We ran hybrid DFT (HSE06) on an adatom of Fe on free-standing monolayer 2H-WS2 (remark: a hybrid suits the metal reservoir poorly; not checked against measurements) and found that its E^f[D^0] with bcc Fe as the Fe reservoir is 2.85 eV. When the gas-phase dissociative ionization e⁻ + SiMe2(SH) → SiMe(SH) + CH3⁺ + 2 e⁻ is calculated with r2SCAN-D4//ωB97X-D3(BJ) (remark: not checked against measurements), the minimum energy thermochemically required for the reaction at 0 K is 12.44 eV. We ran r2SCAN-D4//ωB97X-D3(BJ) on the gas-phase ion-pair formation e⁻ + SiBr3I → SiBr3⁺ + I⁻ + e⁻ (remark: not checked against measurements) and found that its minimum energy thermochemically required for the reaction at 0 K is 7.52 eV. We ran r2SCAN+rVV10 on a t-ZrO$_{2}$ (001) slab in vacuum (P42/nmc, 6 cation layers) (indexed with a = 3.6 Å, b = 3.6 Å, c = 5.2 Å, coverage of 3 H$_{2}$O per 26 Å² on each surface) (remark: not checked against measurements; the film left that phase as it relaxed, and what it became depends on the search; some molecules are loosely bound and turn easily; sensitive to the arrangement of H) and found that its mean M–(μ_2-O) bond distance on the face with the lower vacuum energy level is 2.00 Å, its ⟨q$_{Bader}$⟩ of O bound to 2 cations at the lower-E$_{vac}$ surface is -1.25 e, its mean M–(μ_3-O) bond distance on the face with the lower vacuum energy level is 2.15 Å, its ⟨q$_{Bader}$⟩ of O bound to 3 cations at the lower-E$_{vac}$ surface is -1.35 e, its average bond length of 2-fold cation-coordinated OH at the termination with the lower vacuum level is 2.20 Å and its mean Bader charge on OH coordinated to 2 cations on the lower-vacuum-level side is -0.70 e.